Relaxed structures from a DFT study of La on Si's site near the interface of Si4O5N2 on Si(001)

They can include metastable forms and reference structures, such as a clean host or a free molecule. Learned potentials proposed many of the starting structures, and made any amorphous part.

A periodic cell (H6LaN22O54Si153, charge +1), relaxed in r2SCAN:
236
Lattice="11.5491 0 0 0 11.5491 0 -0.5436 -0.5228 28.8671" pbc="T T T"
O 10.884 7.568 0.201
O 0.369 11.441 0.339
O 3.281 11.354 0.333
Si 10.287 11.52 0.477
O 5.078 6.031 0.56
Si 4.548 7.564 0.632
Si 4.925 11.264 0.616
Si 1.992 3.554 0.697
Si 5.011 3.247 0.769
O 9.856 4.801 0.95
Si 2.258 7.621 1.024
Si 9.457 7.716 1.037
Si 8.593 3.77 1.106
Si 1.834 11.402 1.145
O 5.564 8.072 1.807
Si 9.432 1.709 2.018
Si 5.429 5.196 1.956
Si 5.423 1.464 2.139
Si 1.844 5.555 2.055
Si 9.532 9.768 2.056
Si 1.828 1.843 2.309
Si 9.645 5.833 2.314
Si 5.519 9.66 2.273
Si 1.807 9.454 2.377
Si 7.487 5.45 3.256
Si 7.473 1.609 3.383
Si 7.575 9.648 3.425
Si 11.341 1.868 3.477
Si 3.687 5.569 3.538
Si 0.008 5.643 3.581
Si 11.354 9.51 3.55
Si 3.678 1.709 3.69
Si 3.681 9.566 3.739
Si 7.543 7.541 4.645
Si 7.505 3.6 4.745
Si 11.353 -0.085 4.852
Si 3.714 3.687 4.938
Si 11.385 3.72 4.913
Si 3.728 7.52 4.885
Si 11.406 7.577 4.904
Si 7.517 11.406 4.927
Si 3.642 11.422 5.087
Si 9.413 7.521 6.144
Si 5.654 3.671 6.233
Si 9.412 3.693 6.19
Si 5.684 7.522 6.164
Si 1.789 7.564 6.242
Si 9.457 11.427 6.236
Si 1.672 -0.111 6.294
Si 1.762 3.689 6.267
Si 5.618 11.389 6.304
Si 9.437 9.462 7.536
Si 1.741 1.785 7.641
Si 5.632 1.765 7.618
Si 9.453 1.786 7.596
Si 1.755 5.634 7.601
Si 5.659 5.618 7.566
Si 9.422 5.624 7.555
Si 5.635 9.432 7.581
Si 1.735 9.486 7.584
Si 3.692 1.752 8.947
Si 3.708 5.626 8.931
Si 11.358 5.625 8.938
Si 3.671 9.471 8.906
Si 7.543 9.471 8.94
Si 11.362 9.465 8.918
Si 7.539 1.75 8.965
Si 11.37 1.771 8.972
Si 7.538 5.625 8.963
Si -0.171 -0.175 10.317
Si 3.683 -0.179 10.297
Si 7.529 -0.171 10.335
Si -0.171 3.688 10.303
Si 3.692 3.674 10.277
Si 7.526 3.676 10.284
Si -0.172 7.572 10.288
Si 3.662 7.576 10.28
Si 7.536 7.566 10.302
Si 1.774 3.647 11.642
Si 9.439 3.634 11.621
Si 5.605 3.676 11.637
Si 5.588 7.645 11.625
Si 9.466 7.593 11.642
Si 1.772 -0.19 11.685
Si 5.577 -0.172 11.68
Si 9.462 -0.169 11.689
Si 1.747 7.539 11.668
Si 9.481 5.599 12.846
Si 5.54 5.679 12.856
Si 5.572 1.751 13.019
Si 1.754 5.568 12.972
Si 1.75 1.738 13.055
Si 9.444 1.749 13.053
Si 1.807 9.446 13.08
Si 5.62 9.508 13.12
Si 9.45 9.481 13.081
Si 7.518 5.761 14.048
Si -0.218 5.414 14.249
Si 3.695 5.652 14.309
Si -0.185 1.689 14.432
Si 7.484 1.712 14.383
Si 3.681 1.796 14.428
Si -0.15 9.4 14.396
Si 3.713 9.442 14.526
Si 7.558 9.608 14.521
Si 7.327 3.844 15.286
Si -0.13 7.341 15.518
Si 7.525 7.532 15.594
Si 3.61 3.784 15.741
Si -0.187 -0.256 15.797
Si 3.741 -0.116 15.804
Si -0.27 3.588 15.829
Si 3.733 7.454 15.864
Si 7.617 -0.03 16.052
Si 9.062 3.834 16.753
Si 5.617 4.431 16.794
Si 9.483 7.054 16.768
Si 1.685 6.837 16.9
Si 5.771 6.784 16.947
Si 1.749 0.191 16.988
H 1.73 1.69 16.975
Si 1.696 4.347 17.049
Si 5.576 -0.062 17.309
N 9.284 5.401 17.415
Si 9.672 -0.067 17.458
O 8.295 2.731 17.776
O 1.376 7.775 18.211
O 5.358 10.091 18.208
O 6.036 3.941 18.338
N 5.637 1.329 18.417
N 9.758 7.614 18.398
O 9.439 10.209 18.434
O 10.239 1.073 18.519
O 1.964 3.71 18.541
O 6.257 6.957 18.509
Si 6.888 2.582 18.598
Si 9.685 5.994 18.951
Si 1.834 -0.061 19.31
Si 9.363 8.914 19.398
O 11.105 5.431 19.486
Si 4.415 9.919 19.548
N 3.544 -0.124 19.598
O 3.41 8.64 19.555
Si 1.8 8.344 19.654
Si 4.519 1.303 19.776
N 1.033 1.475 19.924
Si 7.112 7.053 19.886
N 1.156 9.966 19.927
Si 10.859 1.291 20.023
Si 1.901 3.031 20.018
N 7.778 8.653 20.004
O 7.376 2.31 20.106
N 8.466 5.931 20.126
N 3.468 2.517 20.546
O 1.332 7.098 20.676
O 10.359 8.995 20.724
O 7.543 -0.312 20.79
O 10.094 2.475 20.828
Si 0.426 5.694 20.839
O 5.397 9.69 20.814
O 10.637 -0.032 20.928
H 6.128 6.83 20.946
O 1.302 4.28 20.972
Si 7.003 9.735 21.06
Si -0.083 10.141 21.101
Si 7.016 1.168 21.223
N 5.339 1.134 21.33
Si 8.997 5.646 21.728
Si 3.855 1.614 22.05
H 2.865 0.536 22.067
N 10.724 5.87 22.061
Si 9.206 2.669 22.195
O 8.581 4.154 22.185
O 7.959 1.645 22.444
O 0.691 10.178 22.531
O 8.096 6.682 22.593
O 7.32 9.271 22.599
Si 7.234 7.825 23.322
O 5.651 7.433 23.384
O 10.149 2.483 23.47
O 3.934 2.059 23.619
Si 10.925 6.162 23.758
H 1.136 4.663 23.866
Si 1.032 10.816 24.001
O 10.721 7.739 24.145
O -0.093 0.377 24.221
O 2.47 -0.037 24.327
O 3.24 8.133 24.325
H 7.061 4.431 24.431
N 0.821 5.493 24.352
O 9.611 5.509 24.52
Si 4.71 7.556 24.692
Si 10.618 1.627 24.751
Si 3.543 1.057 24.877
N 7.83 7.776 24.941
N 0.873 9.497 25.064
N 7.13 4.948 25.301
Si 10.88 8.843 25.328
O 4.865 0.259 25.388
O 4.621 6.09 25.422
Si 8.379 6.139 25.371
O 9.764 10.015 25.372
Si 2.188 8.53 25.52
O 9.306 1.04 25.615
O -0.167 2.611 25.72
N 5.383 8.675 25.821
Si 1.254 5.609 26.031
Si 7.064 8.891 26.032
N 7.278 10.618 26.012
O 3.019 1.977 26.099
Si 8.908 -0.431 26.201
Si 5.707 5.193 26.238
O 1.816 7.131 26.213
O 2.407 4.528 26.414
Si 5.89 -0.066 26.613
O 2.945 9.433 26.626
N 5.013 3.73 26.823
O 10.8 8.171 26.79
Si 3.289 3.322 26.988
N 8.888 6.202 27.017
N -0.052 5.48 27.07
O 6.431 1.335 27.23
Si 4.428 9.139 27.157
La 10.142 3.555 27.273
O 6.3 6.044 27.514
Si 10.492 6.733 27.466
O 7.453 8.436 27.555
O 9.213 -0.41 27.82
Si 5.951 2.738 27.892
N 5.081 10.572 27.876
Si 7.615 6.865 27.992
O 4.353 7.918 28.201
O 7.418 3.325 28.448
H 1.205 7.314 28.531
O 0.139 2.807 28.686
N 2.981 2.964 28.686

A periodic cell (H6LaN22O54Si153, net moment 1 μB), relaxed in r2SCAN:
236
Lattice="11.5491 0 0 0 11.5491 0 -0.5436 -0.5228 28.8671" pbc="T T T"
O 10.947 7.381 0.223
O 0.357 11.29 0.35
Si 2.08 3.949 0.35
O 3.248 11.296 0.368
O 5.188 6.073 0.6
Si 4.898 11.287 0.648
Si 10.271 11.416 0.552
Si 4.583 7.573 0.658
Si 5.131 3.358 0.785
Si 9.364 3.742 0.752
O 1.59 2.566 1.034
Si 9.495 7.462 1.048
Si 2.284 7.577 1.037
Si 1.798 11.218 1.19
O 5.559 8.118 1.841
Si 9.453 1.705 1.951
Si 9.514 9.582 2.011
Si 5.384 1.524 2.118
Si 5.447 5.271 2.051
Si 1.781 5.57 2.079
Si 9.332 5.526 2.272
Si 5.512 9.7 2.312
Si 1.665 1.618 2.373
Si 1.791 9.332 2.436
Si 7.465 1.701 3.322
Si 7.579 9.66 3.437
Si 3.633 5.598 3.534
Si 7.35 5.62 3.458
Si 11.369 5.557 3.454
Si 3.613 1.765 3.64
Si 11.228 1.788 3.554
Si 11.303 9.432 3.559
Si 3.668 9.574 3.766
Si 7.456 7.617 4.747
Si 7.45 3.653 4.763
Si 7.508 -0.074 4.877
Si 3.661 3.716 4.934
Si 11.334 3.703 4.896
Si 3.684 7.532 4.915
Si 11.317 7.479 4.854
Si 11.303 11.391 4.88
Si 3.594 -0.079 5.059
Si 5.601 3.678 6.241
Si 9.371 3.705 6.193
Si 1.709 7.535 6.211
Si 9.368 7.526 6.171
Si 5.611 7.564 6.233
Si 1.711 3.69 6.26
Si 1.638 11.427 6.292
Si 5.592 11.418 6.263
Si 9.408 11.421 6.251
Si 1.697 1.784 7.633
Si 5.591 1.77 7.615
Si 9.423 1.792 7.595
Si 1.716 5.63 7.602
Si 5.616 5.627 7.582
Si 9.38 5.627 7.572
Si 1.685 9.468 7.567
Si 5.576 9.482 7.596
Si 9.396 9.462 7.554
Si 3.651 1.752 8.943
Si 3.668 5.632 8.94
Si 11.324 5.633 8.944
Si 3.615 9.487 8.908
Si 7.499 9.484 8.947
Si 11.327 9.484 8.924
Si 7.506 1.757 8.96
Si 11.338 1.78 8.976
Si 7.5 5.629 8.976
Si -0.195 -0.161 10.326
Si 3.637 -0.169 10.304
Si 7.503 -0.16 10.338
Si 3.663 3.675 10.276
Si 7.499 3.678 10.288
Si 11.353 3.697 10.308
Si 3.635 7.589 10.283
Si 7.502 7.578 10.308
Si 11.352 7.586 10.29
Si 9.415 3.643 11.624
Si 1.752 3.656 11.645
Si 5.581 3.681 11.636
Si 9.442 7.607 11.643
Si 5.56 7.655 11.632
Si 1.743 -0.172 11.7
Si 5.547 -0.164 11.676
Si 9.437 -0.156 11.694
Si 1.723 7.556 11.673
Si 9.463 5.611 12.846
Si 5.526 5.686 12.854
Si 5.558 1.757 13.019
Si 1.742 5.581 12.971
Si 1.736 1.754 13.066
Si 9.43 1.762 13.059
Si 1.788 9.461 13.091
Si 5.606 9.521 13.123
Si 9.436 9.494 13.086
Si 7.503 5.773 14.049
Si -0.229 5.428 14.244
Si 3.689 5.661 14.308
Si -0.196 1.707 14.437
Si 7.473 1.724 14.385
Si 3.674 1.81 14.43
Si -0.165 9.419 14.41
Si 3.704 9.455 14.53
Si 7.549 9.622 14.526
Si 7.326 3.857 15.289
Si -0.13 7.352 15.517
Si 7.526 7.544 15.6
Si 3.615 3.796 15.746
Si -0.185 -0.229 15.811
Si 3.75 -0.1 15.805
Si -0.269 3.605 15.83
Si 3.741 7.464 15.861
Si 7.633 -0.014 16.058
Si 9.069 3.847 16.746
Si 5.622 4.446 16.8
Si 9.489 7.061 16.766
Si 1.696 6.842 16.885
Si 1.762 0.218 16.985
H 1.74 1.715 16.979
Si 1.703 4.354 17.048
Si 5.779 6.797 16.958
Si 5.596 -0.041 17.3
N 9.284 5.41 17.422
Si 9.691 -0.037 17.487
O 8.313 2.74 17.774
O 1.406 7.788 18.197
O 5.387 10.109 18.198
O 6.051 3.958 18.345
N 5.665 1.345 18.419
N 9.786 7.616 18.397
O 9.492 10.215 18.441
O 1.977 3.72 18.547
O 6.274 6.971 18.523
O 10.238 1.084 18.586
Si 6.909 2.603 18.6
Si 9.704 5.999 18.95
Si 1.864 -0.047 19.299
Si 9.41 8.919 19.396
O 11.126 5.432 19.483
O 3.454 8.65 19.547
Si 4.45 9.937 19.538
N 3.573 -0.111 19.594
Si 1.843 8.355 19.631
Si 4.548 1.317 19.774
N 1.063 1.481 19.939
Si 7.144 7.077 19.888
N 1.193 9.972 19.898
Si 1.928 3.041 20.022
N 7.819 8.676 19.993
Si 10.895 1.281 20.076
O 7.405 2.354 20.111
N 8.495 5.948 20.14
N 3.497 2.527 20.55
O 1.379 7.106 20.654
O 10.412 8.984 20.721
O 7.589 -0.268 20.762
Si 0.461 5.714 20.822
O 5.442 9.72 20.8
O 10.157 2.454 20.927
O 10.705 -0.051 20.977
O 1.333 4.298 20.975
H 6.169 6.866 20.959
Si 7.05 9.778 21.032
Si -0.016 10.116 21.103
Si 7.053 1.204 21.219
N 5.376 1.147 21.323
Si 9.042 5.679 21.74
N 10.772 5.926 22.05
H 2.907 0.533 22.065
Si 3.893 1.617 22.051
O 8.653 4.184 22.22
Si 9.246 2.683 22.269
O 7.979 1.674 22.458
O 0.818 10.093 22.502
O 8.139 6.72 22.606
O 7.387 9.331 22.57
Si 7.278 7.895 23.301
O 5.694 7.522 23.359
O 3.987 2.055 23.616
O 10.122 2.506 23.605
H 1.396 4.889 23.688
Si 11.005 6.211 23.743
Si 1.098 10.774 23.971
O -0.107 0.281 24.055
O 10.76 7.763 24.196
O 2.489 -0.003 24.341
N 0.899 5.519 24.302
O 3.296 8.148 24.329
H 7.168 4.527 24.363
O 9.683 5.546 24.495
Si 4.775 7.587 24.692
Si 10.708 1.505 24.756
Si 3.599 1.066 24.891
N 7.867 7.854 24.916
N 0.932 9.497 25.077
N 7.269 4.985 25.263
O 4.744 6.087 25.349
Si 8.449 6.254 25.32
O 4.913 0.262 25.408
Si 10.95 8.843 25.408
Si 2.251 8.533 25.537
O 9.811 9.986 25.468
O 9.373 0.985 25.623
O -0.014 2.41 25.746
N 5.423 8.685 25.848
Si 1.352 5.604 25.984
N 7.304 10.648 26.041
O 3.127 2.018 26.1
Si 7.097 8.93 26.053
Si 5.828 5.214 26.2
O 1.911 7.122 26.217
Si 8.943 -0.45 26.28
O 2.557 4.56 26.306
La 9.892 3.695 26.614
O 2.991 9.451 26.634
Si 5.921 -0.031 26.666
N 5.188 3.746 26.787
Si 3.466 3.386 26.933
N -0.005 5.441 26.937
O 10.937 8.159 26.866
N 8.971 6.276 26.951
Si 4.466 9.155 27.188
O 6.472 1.356 27.293
O 6.383 6.093 27.457
Si 10.595 6.686 27.476
O 7.523 8.462 27.556
O 9.21 -0.437 27.883
N 5.091 10.594 27.908
Si 6.139 2.819 27.953
Si 7.7 6.886 27.978
O 4.377 7.926 28.218
O 7.632 3.382 28.383
H 1.231 7.308 28.546
N 3.164 3.138 28.623
O 10.178 3.316 28.78

A periodic cell (H6LaN22O54Si153, charge +1), relaxed in HSE06:
236
Lattice="11.5491 0 0 0 11.5491 0 -0.5436 -0.5228 28.8671" pbc="T T T"
O 10.893 7.543 0.207
O 3.275 11.341 0.348
O 0.36 11.437 0.363
Si 10.283 11.5 0.496
O 5.089 6.031 0.586
Si 4.915 11.251 0.624
Si 1.996 3.557 0.705
Si 4.553 7.56 0.658
Si 4.996 3.251 0.786
O 9.874 4.786 0.955
Si 9.465 7.697 1.035
Si 8.67 3.711 1.1
Si 2.264 7.607 1.055
Si 1.83 11.392 1.161
O 5.571 8.072 1.825
Si 5.42 5.194 1.981
Si 5.405 1.458 2.144
Si 9.433 1.673 2.071
Si 1.846 5.543 2.078
Si 9.54 9.747 2.067
Si 1.831 1.839 2.312
Si 9.638 5.814 2.323
Si 5.516 9.658 2.285
Si 1.807 9.448 2.393
Si 7.473 5.447 3.287
Si 7.451 1.608 3.399
Si 7.577 9.646 3.429
Si 11.357 1.864 3.505
Si 0.005 5.631 3.594
Si 3.685 5.563 3.557
Si 11.356 9.499 3.567
Si 3.673 1.704 3.704
Si 3.682 9.563 3.75
Si 7.551 7.539 4.65
Si 7.503 3.594 4.764
Si 11.385 3.716 4.934
Si 3.727 7.518 4.896
Si 11.405 7.567 4.914
Si 7.516 11.399 4.937
Si 11.355 11.455 4.864
Si 3.713 3.68 4.952
Si 3.64 11.417 5.099
Si 5.652 3.662 6.247
Si 9.411 3.683 6.204
Si 5.685 7.512 6.169
Si 9.416 7.512 6.155
Si 1.789 7.554 6.25
Si 9.457 11.422 6.243
Si 1.765 3.681 6.282
Si 1.672 11.429 6.306
Si 5.617 11.38 6.313
Si 9.436 9.454 7.541
Si 5.632 1.754 7.628
Si 9.453 1.775 7.607
Si 1.755 5.628 7.611
Si 5.659 5.611 7.574
Si 9.419 5.616 7.565
Si 5.636 9.421 7.586
Si 1.733 9.477 7.591
Si 1.739 1.776 7.651
Si 3.709 5.621 8.938
Si 11.358 5.618 8.944
Si 3.671 9.464 8.908
Si 7.545 9.465 8.945
Si 11.361 9.46 8.923
Si 3.691 1.742 8.953
Si 7.539 1.741 8.973
Si 11.37 1.763 8.981
Si 7.538 5.619 8.971
Si -0.171 -0.183 10.323
Si 7.53 -0.179 10.341
Si -0.171 3.681 10.307
Si 3.693 3.666 10.279
Si 7.527 3.668 10.288
Si -0.173 7.567 10.291
Si 3.662 7.571 10.284
Si 7.536 7.561 10.306
Si 3.683 11.361 10.301
Si 1.776 3.642 11.642
Si 9.44 3.628 11.623
Si 5.607 3.668 11.637
Si 5.587 7.642 11.626
Si 9.467 7.588 11.645
Si 1.773 -0.196 11.688
Si 5.577 -0.179 11.682
Si 9.462 -0.175 11.693
Si 1.746 7.534 11.669
Si 9.484 5.594 12.845
Si 5.541 5.673 12.848
Si 5.574 1.744 13.018
Si 1.756 5.564 12.97
Si 1.752 1.734 13.055
Si 9.445 1.745 13.054
Si 1.807 9.439 13.081
Si 5.621 9.502 13.121
Si 9.45 9.475 13.083
Si 7.517 5.756 14.036
Si -0.215 5.411 14.246
Si 3.7 5.646 14.301
Si -0.183 1.688 14.429
Si 7.485 1.707 14.38
Si 3.683 1.791 14.425
Si -0.149 9.394 14.395
Si 3.714 9.433 14.523
Si 7.558 9.604 14.521
Si 7.332 3.843 15.278
Si -0.127 7.335 15.519
Si 7.529 7.52 15.583
Si 3.613 3.781 15.732
Si -0.187 -0.257 15.789
Si 3.738 -0.121 15.797
Si -0.27 3.588 15.824
Si 3.743 7.442 15.854
Si 7.614 -0.032 16.048
Si 9.063 3.833 16.747
Si 5.62 4.427 16.78
Si 9.482 7.041 16.761
H 1.729 1.701 16.941
Si 1.696 6.828 16.889
Si 5.78 6.775 16.942
Si 1.748 0.202 16.975
Si 1.7 4.342 17.036
Si 5.569 -0.06 17.305
Si 9.672 -0.069 17.448
N 9.29 5.395 17.419
O 8.287 2.723 17.755
O 1.406 7.762 18.205
O 5.354 10.099 18.206
O 6.032 3.931 18.32
N 5.629 1.33 18.405
N 9.747 7.612 18.386
O 9.438 10.204 18.416
O 10.24 1.065 18.513
O 1.963 3.71 18.531
O 6.272 6.954 18.501
Si 6.884 2.576 18.581
Si 9.684 5.999 18.95
Si 1.837 -0.056 19.297
Si 9.365 8.917 19.386
O 11.102 5.446 19.493
Si 4.418 9.928 19.547
N 3.544 -0.119 19.588
Si 1.814 8.343 19.644
O 3.42 8.646 19.559
Si 4.516 1.308 19.765
N 1.035 1.477 19.91
Si 7.122 7.061 19.88
N 1.168 9.966 19.911
Si 10.864 1.283 20.012
Si 1.901 3.035 20.007
N 7.785 8.661 20.002
O 7.376 2.299 20.085
N 8.473 5.943 20.131
N 3.464 2.517 20.539
O 1.341 7.103 20.67
O 10.372 8.998 20.701
O 7.542 -0.312 20.81
O 10.095 2.454 20.829
Si 0.433 5.705 20.835
O 5.401 9.698 20.809
O 10.655 -0.039 20.915
H 6.134 6.842 20.94
O 1.304 4.288 20.959
Si 7.004 9.734 21.061
Si -0.068 10.137 21.086
Si 7.011 1.172 21.211
N 5.335 1.142 21.313
Si 9.01 5.652 21.729
Si 3.854 1.612 22.039
H 2.868 0.53 22.059
N 10.737 5.886 22.064
Si 9.205 2.661 22.188
O 8.611 4.155 22.175
O 7.94 1.665 22.432
O 0.703 10.176 22.518
O 8.099 6.672 22.601
O 7.314 9.256 22.596
Si 7.233 7.815 23.322
O 5.652 7.422 23.391
O 10.13 2.447 23.47
O 3.944 2.047 23.61
H 1.191 4.713 23.836
Si 10.931 6.167 23.763
Si 1.034 10.808 23.991
O -0.11 0.345 24.22
O 10.719 7.736 24.17
O 2.461 -0.023 24.323
O 3.253 8.116 24.333
H 7.079 4.419 24.447
N 0.828 5.5 24.355
O 9.62 5.508 24.518
Si 10.601 1.594 24.748
Si 4.722 7.541 24.704
Si 3.547 1.057 24.873
N 7.825 7.769 24.943
N 0.886 9.487 25.055
N 7.15 4.939 25.313
Si 10.894 8.839 25.347
O 4.857 0.249 25.398
O 4.646 6.076 25.431
Si 8.389 6.139 25.368
O 9.766 9.996 25.414
Si 2.2 8.524 25.52
O 9.3 1.014 25.625
O -0.179 2.576 25.711
N 5.385 8.66 25.837
Si 1.272 5.613 26.028
Si 7.063 8.881 26.039
N 7.272 10.608 26.03
O 3.037 1.988 26.093
Si 8.904 -0.445 26.226
O 1.833 7.129 26.22
Si 5.73 5.183 26.25
O 2.42 4.527 26.41
Si 5.878 -0.078 26.623
O 2.952 9.424 26.627
N 5.028 3.728 26.845
O 10.836 8.17 26.81
Si 3.301 3.325 26.993
N 8.91 6.205 27.012
N -0.036 5.482 27.062
O 6.409 1.322 27.25
Si 4.428 9.125 27.17
La 10.19 3.564 27.253
O 6.325 6.028 27.527
Si 10.511 6.732 27.471
O 7.462 8.424 27.556
O 9.202 -0.411 27.846
Si 5.941 2.723 27.919
N 5.075 10.559 27.887
Si 7.637 6.858 27.988
O 4.343 7.915 28.224
O 7.413 3.281 28.501
H 1.217 7.281 28.556
O 0.146 2.823 28.692
N 2.982 2.97 28.689

A periodic cell (H6LaN22O54Si153, net moment 1 μB), relaxed in HSE06:
236
Lattice="11.5491 0 0 0 11.5491 0 -0.5436 -0.5228 28.8671" pbc="T T T"
O 10.849 7.351 0.196
O 0.453 11.253 0.313
O 3.332 11.298 0.363
Si 10.368 11.288 0.523
O 5.162 6.057 0.614
Si 4.972 11.271 0.643
Si 2.098 3.562 0.731
Si 4.579 7.569 0.673
O 9.637 2.775 0.802
Si 5.112 3.326 0.781
Si 8.423 3.872 1.034
Si 9.408 7.459 1.014
Si 2.281 7.58 1.062
Si 1.882 11.324 1.161
O 5.576 8.098 1.848
Si 9.729 1.548 1.956
Si 9.554 9.54 2.018
Si 5.51 1.507 2.107
Si 5.457 5.253 2.052
Si 1.827 5.529 2.091
Si 1.913 1.797 2.291
Si 9.322 5.609 2.345
Si 5.553 9.68 2.313
Si 1.846 9.409 2.429
Si 7.621 1.76 3.236
Si 7.618 9.683 3.436
Si 11.469 1.795 3.525
Si 11.416 5.537 3.456
Si 7.333 5.679 3.513
Si 3.663 5.575 3.564
Si 11.36 9.425 3.552
Si 3.765 1.701 3.668
Si 3.719 9.559 3.778
Si 7.595 -0.023 4.843
Si 7.509 3.67 4.755
Si 11.353 7.474 4.848
Si 7.477 7.664 4.785
Si 3.725 3.676 4.938
Si 11.394 3.688 4.899
Si 3.722 7.518 4.925
Si 11.399 11.393 4.857
Si 3.687 11.436 5.093
Si 9.488 -0.108 6.22
Si 5.662 3.67 6.243
Si 9.423 3.699 6.187
Si 1.745 7.523 6.213
Si 9.409 7.535 6.174
Si 1.77 3.68 6.26
Si 5.638 7.577 6.259
Si 1.71 11.412 6.296
Si 5.689 11.424 6.265
Si 9.45 9.48 7.538
Si 1.737 1.774 7.631
Si 5.639 1.768 7.621
Si 9.464 1.791 7.592
Si 1.763 5.62 7.603
Si 5.664 5.623 7.581
Si 9.428 5.626 7.564
Si 1.729 9.458 7.568
Si 5.629 9.495 7.61
Si 3.689 1.749 8.939
Si 3.712 5.628 8.938
Si 11.367 5.627 8.94
Si 3.657 9.492 8.909
Si 7.554 9.484 8.945
Si 11.368 9.485 8.92
Si 7.549 1.752 8.963
Si 11.376 1.776 8.972
Si 7.547 5.624 8.972
Si -0.167 -0.163 10.324
Si 3.662 -0.168 10.305
Si 7.535 -0.163 10.34
Si -0.165 3.692 10.304
Si 3.693 3.671 10.274
Si 7.533 3.674 10.287
Si -0.165 7.584 10.281
Si 3.673 7.588 10.275
Si 7.544 7.574 10.301
Si 9.446 3.637 11.622
Si 1.779 3.653 11.642
Si 5.609 3.674 11.632
Si 9.475 7.601 11.639
Si 5.594 7.652 11.622
Si 1.766 -0.173 11.7
Si 5.573 -0.169 11.672
Si 9.466 -0.159 11.694
Si 1.753 7.553 11.661
Si 9.489 5.606 12.84
Si 5.544 5.681 12.843
Si 5.571 1.752 13.016
Si 1.759 5.58 12.963
Si 1.749 1.753 13.064
Si 9.447 1.757 13.058
Si 1.805 9.454 13.082
Si 5.622 9.515 13.117
Si 9.453 9.488 13.081
Si 7.521 5.765 14.031
Si -0.211 5.424 14.244
Si 3.702 5.658 14.296
Si -0.184 1.704 14.436
Si 7.484 1.716 14.379
Si 3.682 1.804 14.427
Si -0.149 9.408 14.4
Si 3.715 9.447 14.521
Si 7.56 9.617 14.518
Si 7.331 3.852 15.275
Si -0.126 7.346 15.521
Si 7.531 7.531 15.578
Si 3.611 3.795 15.731
Si -0.19 -0.242 15.795
Si 3.735 -0.109 15.799
Si -0.271 3.604 15.828
Si 3.743 7.455 15.851
Si 7.614 -0.02 16.052
Si 9.058 3.843 16.747
Si 5.618 4.441 16.774
Si 9.481 7.051 16.761
Si 1.698 6.841 16.89
Si 5.782 6.788 16.935
Si 1.745 0.208 16.983
H 1.728 1.707 16.958
Si 1.7 4.353 17.042
Si 5.565 -0.047 17.306
N 9.282 5.406 17.418
Si 9.67 -0.057 17.458
O 8.281 2.736 17.76
O 1.408 7.781 18.204
O 5.349 10.11 18.205
O 6.025 3.945 18.317
N 5.622 1.342 18.411
N 9.749 7.619 18.388
O 9.449 10.209 18.419
O 10.227 1.072 18.535
O 1.964 3.713 18.535
O 6.276 6.968 18.493
Si 6.876 2.59 18.583
Si 9.679 6.004 18.95
Si 1.831 -0.051 19.306
Si 9.37 8.922 19.39
O 11.1 5.45 19.485
Si 4.416 9.938 19.548
N 3.539 -0.112 19.591
Si 1.814 8.35 19.648
O 3.42 8.654 19.563
Si 4.509 1.317 19.772
N 1.028 1.482 19.918
Si 7.12 7.072 19.876
N 1.169 9.971 19.928
Si 10.858 1.284 20.034
Si 1.894 3.04 20.012
N 7.785 8.673 19.996
O 7.362 2.322 20.09
N 8.466 5.948 20.128
N 3.455 2.52 20.549
O 1.34 7.106 20.665
O 10.374 9.001 20.707
O 7.539 -0.291 20.789
Si 0.423 5.711 20.833
O 5.404 9.712 20.805
O 10.658 -0.04 20.934
O 10.092 2.451 20.86
H 6.122 6.856 20.926
O 1.294 4.293 20.958
Si 7.009 9.753 21.053
Si -0.066 10.135 21.109
Si 7.001 1.186 21.209
N 5.327 1.146 21.318
Si 8.998 5.665 21.733
H 2.863 0.522 22.062
Si 3.845 1.608 22.05
N 10.727 5.901 22.052
Si 9.193 2.667 22.214
O 8.605 4.164 22.175
O 7.921 1.674 22.437
O 0.7 10.164 22.543
O 8.069 6.699 22.572
O 7.33 9.29 22.585
Si 7.223 7.848 23.314
O 5.632 7.495 23.365
O 10.093 2.436 23.509
O 3.93 2.039 23.619
H 1.131 4.651 23.836
Si 10.926 6.163 23.757
Si 1.027 10.799 24.023
O -0.11 0.351 24.222
O 10.741 7.728 24.181
O 2.462 -0.036 24.341
N 0.82 5.476 24.329
O 3.228 8.165 24.331
H 7.041 4.443 24.351
O 9.585 5.52 24.458
Si 4.7 7.587 24.682
Si 10.592 1.582 24.78
Si 3.544 1.054 24.895
N 7.814 7.786 24.927
N 0.87 9.491 25.098
N 7.092 4.974 25.209
O 4.59 6.1 25.35
Si 8.359 6.133 25.327
O 4.872 0.275 25.417
Si 10.887 8.813 25.381
O 9.761 9.972 25.422
Si 2.185 8.518 25.545
O 9.323 0.988 25.689
O -0.187 2.567 25.735
N 5.376 8.677 25.835
Si 1.242 5.58 26.014
Si 7.057 8.891 26.042
O 3.016 1.98 26.106
N 7.282 10.62 26.053
Si 5.684 5.209 26.159
O 1.798 7.107 26.198
Si 8.924 11.067 26.279
O 2.405 4.516 26.403
Si 5.904 -0.037 26.646
O 2.944 9.404 26.657
N 5.01 3.747 26.762
O 10.804 8.119 26.832
Si 3.307 3.33 26.988
N -0.077 5.418 27.018
N 8.866 6.17 26.966
Si 4.435 9.145 27.184
O 6.436 1.377 27.256
La 10.191 3.43 27.365
O 6.261 6.087 27.411
Si 10.471 6.653 27.445
O 7.468 8.416 27.548
Si 6.002 2.836 27.849
Si 7.597 6.832 27.942
N 5.096 10.581 27.888
O 9.253 11.029 27.882
O 7.437 3.566 28.294
O 4.365 7.947 28.253
H 1.197 7.285 28.58
O 0.269 2.853 28.686
N 3.071 3.002 28.7
